Calculated properties

crystal; symmetry; case; functional; remark; result
4H-silicon carbide; P6₃mc; oxygen interstitial (Oᵢ), 4H polytype, neutral charge state, defect concentration 1 × 10²⁰ cm⁻³, directionally averaged; r²SCAN + T-matrix and Boltzmann transport; "this method missed its lab check; rough, as an atom is too loosely held to be harmonic; its structure depends on the supercell's size"; "phonon thermal conductivity kph at 300 K for a Casimir length of 20 nm 27.3 W/m-K; phonon thermal conductivity kph at 300 K for a Casimir length of 100 nm 65.3 W/m-K; phonon thermal conductivity kph at 300 K for a Casimir length of 1000 nm 140 W/m-K"
indium(III) arsenide (InAs); -; yttrium incorporated on the indium sublattice (Y_In), charge q = 0, n_def = 1×10²⁰ cm⁻³; PBEsol (partly with r²SCAN force constants) + T-matrix and Boltzmann transport; "the same calculation in r2SCAN missed its lab check; the host's gap nearly or wholly closes in this functional"; "κ_lat at 300 K with the defects modeled as pure mass disorder 20.0 W/m-K; κL (300 K, defect IFC perturbation only) 11.3 W/m-K"
beta-Si3N4; P63/m; La on Si's site, charge -1, La relaxed off the site, like an interstitial beside a vacancy, no free-carrier scattering, 1e20 defects/cm³, averaged over directions; HSE06 (partly with r²SCAN force constants) + T-matrix and Boltzmann transport; "the same calculation in r2SCAN missed its lab check on dopants that give free carriers; this method makes the pure crystal's conductivity far too high"; κ_lat at 300 K with the defects modeled as pure mass disorder 78.1 W/m-K
monoclinic gallia; -; zirconium incorporated on the gallium sublattice (Zr_Ga), direction-averaged, octahedral Ga position, defect charge +1, N_defect = 1 x 10^20 cm^-3, carrier scattering of phonons omitted; PBEsol (partly with r²SCAN force constants) + T-matrix and Boltzmann transport; "the same calculation in r2SCAN missed its lab check on dopants that give free carriers; the defect's scattering is probably a little low"; "phonon thermal conductivity kph at 300 K for a Casimir length of 20 nm 5.25 W/m-K; phonon thermal conductivity kph at 300 K for a Casimir length of 100 nm 8.16 W/m-K; phonon thermal conductivity kph at 300 K for a Casimir length of 1000 nm 12.0 W/m-K"
indium gallium zinc oxide (ZnInGaO₄); R3m; phosphorus incorporated on the oxygen sublattice (P_O), orientationally averaged, ordered configuration, Ga3Zn1-coordinated O site, defect charge +1, P displaced off-site on relaxation, scattering by free carriers not included; r²SCAN + T-matrix and Boltzmann transport; "this method missed its lab check on dopants that give free carriers; the defect's scattering is probably a little low; the real, disordered material conducts heat much less well"; "lattice contribution to the thermal conductivity at 300 K with 1 × 10¹⁷ defects per cm³ 24.8 W/m-K; κL at 300 K with 1 × 10¹⁸ defects/cm³ 24.7 W/m-K; phonon thermal conductivity at 300 K and a defect density of 1 × 10¹⁹ cm⁻³ 23.7 W/m-K; phonon thermal conductivity at 300 K and a defect density of 1 × 10²⁰ cm⁻³ 18.8 W/m-K; κ_lat(300 K) at a defect concentration of 1×10²¹ cm⁻³ 10.3 W/m-K"
α-Al2O3; R-3c; P on Al's site, neutral, averaged over directions; HSE06 (partly with r²SCAN force constants) + T-matrix and Boltzmann transport; the same calculation in r2SCAN missed its lab check; "lattice contribution to the thermal conductivity at 300 K with 1 × 10¹⁷ defects per cm³ 37.3 W/m-K; κL at 300 K with 1 × 10¹⁸ defects/cm³ 37.2 W/m-K; phonon thermal conductivity at 300 K and a defect density of 1 × 10¹⁹ cm⁻³ 36.3 W/m-K; phonon thermal conductivity at 300 K and a defect density of 1 × 10²⁰ cm⁻³ 30.2 W/m-K; κ_lat(300 K) at a defect concentration of 1×10²¹ cm⁻³ 17.4 W/m-K"
wurtzite AlN; P63mc; P on Al's site, charge +2, no free-carrier scattering, averaged over directions; PBEsol (partly with r²SCAN force constants) + T-matrix and Boltzmann transport; "the same calculation in r2SCAN missed its lab check on dopants that give free carriers; the defect's scattering is probably a little low"; "lattice contribution to the thermal conductivity at 300 K with 1 × 10¹⁷ defects per cm³ 312 W/m-K; κL at 300 K with 1 × 10¹⁸ defects/cm³ 311 W/m-K; phonon thermal conductivity at 300 K and a defect density of 1 × 10¹⁹ cm⁻³ 300 W/m-K; phonon thermal conductivity at 300 K and a defect density of 1 × 10²⁰ cm⁻³ 235 W/m-K; κ_lat(300 K) at a defect concentration of 1×10²¹ cm⁻³ 121 W/m-K"
diamond (carbon); -; substitutional sulfur dopant (S_C), charge q = 0, n_def = 1×10²⁰ cm⁻³; r²SCAN + T-matrix and Boltzmann transport; this method missed its lab check; "κ_lat at 300 K with the defects modeled as pure mass disorder 944 W/m-K; κL (300 K, defect IFC perturbation only) 527 W/m-K"
c-boron nitride; -; chlorine incorporated on the nitrogen sublattice (Cl_N), defect charge +1, spin moment 1 μB, 1×10²⁰ defects per cm³, phonon-electron scattering not included; PBEsol (partly with r²SCAN force constants) + T-matrix and Boltzmann transport; "the same calculation in r2SCAN missed its lab check on dopants that give free carriers; leaves out scattering by the defect's spin or reorientation; rough, as a distortion around the defect is nearly unstable; rough, as it relaxed to another structure than r2SCAN's; that move may be an artifact of one k-point"; κ_lat at 300 K with the defects modeled as pure mass disorder 515 W/m-K
diamond-cubic Ge; Fd-3m; Cu on Ge's site, charge -3, no free-carrier scattering; r²SCAN + T-matrix and Boltzmann transport; "this method missed its lab check on dopants that give free carriers; sensitive to a small gap between the defect's levels"; "lattice contribution to the thermal conductivity at 300 K with 1 × 10¹⁷ defects per cm³ 60.3 W/m-K; κL at 300 K with 1 × 10¹⁸ defects/cm³ 59.9 W/m-K; phonon thermal conductivity at 300 K and a defect density of 1 × 10¹⁹ cm⁻³ 56.0 W/m-K; phonon thermal conductivity at 300 K and a defect density of 1 × 10²⁰ cm⁻³ 40.0 W/m-K; κ_lat(300 K) at a defect concentration of 1×10²¹ cm⁻³ 18.0 W/m-K"
zinc-blende GeSi; -; boron incorporated on the germanium sublattice (B_Ge), ordered structure, -1 charge state, defect concentration 1×10²⁰ cm⁻³, electron-phonon scattering neglected; PBEsol (partly with r²SCAN force constants) + T-matrix and Boltzmann transport; "the same calculation in r2SCAN missed its lab check on dopants that give free carriers; the real, disordered material conducts heat much less well"; "phonon thermal conductivity kph at 300 K for a Casimir length of 20 nm 7.35 W/m-K; phonon thermal conductivity kph at 300 K for a Casimir length of 100 nm 16.0 W/m-K; phonon thermal conductivity kph at 300 K for a Casimir length of 1000 nm 34.7 W/m-K"
gallium(III) arsenide (GaAs); -; lead incorporated on the gallium sublattice (Pb_Ga), 1E20 defects/cc, defect charge +1, free-carrier scattering off; PBEsol (partly with r²SCAN force constants) + T-matrix and Boltzmann transport; "the same calculation in r2SCAN missed its lab check on dopants that give free carriers; the defect's scattering is probably a little low; from a small supercell, whose images affect the defect strongly"; "phonon thermal conductivity kph at 300 K for a Casimir length of 20 nm 5.03 W/m-K; phonon thermal conductivity kph at 300 K for a Casimir length of 100 nm 9.34 W/m-K; phonon thermal conductivity kph at 300 K for a Casimir length of 1000 nm 14.8 W/m-K"
magnesia (MgO); -; arsenic incorporated on the oxygen sublattice (As_O), q = -1, without phonon-carrier scattering; r²SCAN + T-matrix and Boltzmann transport; "this method missed its lab check on dopants that give free carriers; the defect's scattering is probably a little low"; "lattice contribution to the thermal conductivity at 300 K with 1 × 10¹⁷ defects per cm³ 53.7 W/m-K; κL at 300 K with 1 × 10¹⁸ defects/cm³ 53.3 W/m-K; phonon thermal conductivity at 300 K and a defect density of 1 × 10¹⁹ cm⁻³ 49.9 W/m-K; phonon thermal conductivity at 300 K and a defect density of 1 × 10²⁰ cm⁻³ 35.5 W/m-K; κ_lat(300 K) at a defect concentration of 1×10²¹ cm⁻³ 16.3 W/m-K"
rutile SnO2; P42/mnm; As on Sn's site, charge +1, no free-carrier scattering, 1e20 defects/cm³; PBEsol (partly with r²SCAN force constants) + T-matrix and Boltzmann transport; "the same calculation in r2SCAN missed its lab check on dopants that give free carriers; the defect's scattering is probably a little low"; "in-plane (⊥ c) lattice thermal conductivity at 300 K 28.7 W/m-K; κph(300 K) along c 41.6 W/m-K"
zinc-blende GaSb; F-43m; In on Ga's site, neutral, 1e20 defects/cm³; PBEsol (partly with r²SCAN force constants) + T-matrix and Boltzmann transport; "the same calculation in r2SCAN missed its lab check; the host's gap nearly or wholly closes in this functional"; "κ_lat at 300 K with the defects modeled as pure mass disorder 25.8 W/m-K; κL (300 K, defect IFC perturbation only) 26.2 W/m-K"
gallium(III) phosphide (GaP); -; oxygen interstitial (Oᵢ), 1E20 defects/cc, defect charge -2, free-carrier scattering off; PBEsol (partly with r²SCAN force constants) + T-matrix and Boltzmann transport; "the same calculation in r2SCAN missed its lab check on dopants that give free carriers; the defect's scattering is probably a little low"; "phonon thermal conductivity kph at 300 K for a Casimir length of 20 nm 5.69 W/m-K; phonon thermal conductivity kph at 300 K for a Casimir length of 100 nm 11.3 W/m-K; phonon thermal conductivity kph at 300 K for a Casimir length of 1000 nm 21.4 W/m-K"
silicon (Si); -; iron interstitial (Feᵢ), neutral charge state, spin magnetic moment 2 μB; r²SCAN + T-matrix and Boltzmann transport; "this method missed its lab check; leaves out scattering by the defect's spin or reorientation"; "lattice contribution to the thermal conductivity at 300 K with 1 × 10¹⁷ defects per cm³ 165 W/m-K; κL at 300 K with 1 × 10¹⁸ defects/cm³ 162 W/m-K; phonon thermal conductivity at 300 K and a defect density of 1 × 10¹⁹ cm⁻³ 145 W/m-K; phonon thermal conductivity at 300 K and a defect density of 1 × 10²⁰ cm⁻³ 91.5 W/m-K; κ_lat(300 K) at a defect concentration of 1×10²¹ cm⁻³ 38.1 W/m-K"
c-In2O3; -; Er on the In site, 1 × 10²⁰ cm⁻³ neutral defects on C2 indium sites; HSE06 (partly with r²SCAN force constants) + T-matrix and Boltzmann transport; the same calculation in r2SCAN missed its lab check; "phonon thermal conductivity kph at 300 K for a Casimir length of 20 nm 3.69 W/m-K; phonon thermal conductivity kph at 300 K for a Casimir length of 100 nm 6.02 W/m-K; phonon thermal conductivity kph at 300 K for a Casimir length of 1000 nm 9.92 W/m-K"
indium(III) phosphide (InP); -; yttrium incorporated on the indium sublattice (Y_In), charge q = 0, n_def = 1×10²⁰ cm⁻³; PBEsol (partly with r²SCAN force constants) + T-matrix and Boltzmann transport; the same calculation in r2SCAN missed its lab check; "phonon thermal conductivity kph at 300 K for a Casimir length of 20 nm 3.77 W/m-K; phonon thermal conductivity kph at 300 K for a Casimir length of 100 nm 7.90 W/m-K; phonon thermal conductivity kph at 300 K for a Casimir length of 1000 nm 13.8 W/m-K"
monoclinic hafnium dioxide; -; phosphorus incorporated on the hafnium sublattice (P_Hf), charge +1, P relaxed off the site, no free-carrier scattering, 1e20 defects/cm³, axes a < b < c; r²SCAN + T-matrix and Boltzmann transport; "this method missed its lab check on dopants that give free carriers; the defect's scattering is probably a little low; the host's anharmonic force constants fit less well than usual"; "κL along a at 300 K 8.88 W/m-K; κL along b at 300 K 9.61 W/m-K; phonon thermal conductivity normal to the (001) plane at 300 K 7.83 W/m-K"
rutile germanium oxide; -; oxygen monovacancy (V_O), 1E20 defects/cc, defect charge +2, free-carrier scattering off; r²SCAN + T-matrix and Boltzmann transport; "this method missed its lab check on dopants that give free carriers; the defect's scattering is probably a little low; a lower structure may have been missed; this charge state may not be the stable one"; "in-plane (⊥ c) lattice thermal conductivity at 300 K 34.8 W/m-K; κph(300 K) along c 56.8 W/m-K"
AlSb; F-43m; interstitial Ni, neutral, 1e20 defects/cm³; HSE06 (partly with r²SCAN force constants) + T-matrix and Boltzmann transport; the same calculation in r2SCAN missed its lab check; phonon thermal conductivity at 300 K including only the defect's force-constant perturbation and not its mass 39.1 W/m-K
zinc-blende boron arsenide; -; fluorine interstitial (Fᵢ), q = -1, without phonon-carrier scattering; r²SCAN + T-matrix and Boltzmann transport; this method missed its lab check on dopants that give free carriers; "lattice contribution to the thermal conductivity at 300 K with 1 × 10¹⁷ defects per cm³ 1440 W/m-K; κL at 300 K with 1 × 10¹⁸ defects/cm³ 1350 W/m-K; phonon thermal conductivity at 300 K and a defect density of 1 × 10¹⁹ cm⁻³ 873 W/m-K; phonon thermal conductivity at 300 K and a defect density of 1 × 10²⁰ cm⁻³ 286 W/m-K; κ_lat(300 K) at a defect concentration of 1×10²¹ cm⁻³ 92.3 W/m-K"
zinc-blende boron phosphide; -; beryllium incorporated on the boron sublattice (Be_B), 1E20 defects/cc, defect charge -1, free-carrier scattering off; PBEsol (partly with r²SCAN force constants) + T-matrix and Boltzmann transport; the same calculation in r2SCAN missed its lab check on dopants that give free carriers; "κ_lat at 300 K with the defects modeled as pure mass disorder 494 W/m-K; κL (300 K, defect IFC perturbation only) 340 W/m-K"